Computed values

With r2SCAN, we obtain for Zn substituting for Mg in MgScZrIr (F-43m) (1 in 8) a lattice constant a of 6.683 Å, a mean distance from the doped site to its 8 nearest neighbours of 2.837 Å and a change in volume per atom of -0.696 %.
Calculations on a neutral indium vacancy (next to 4 Pt) in intermetallic BaPtIn$_{3}$ (P4/nmm, #129) (pure-element reservoirs, 30-atom supercell) with HSE06 (remark: doubtful: it includes the strain energy of another functional's geometry) yield a formation energy of 2.21 eV.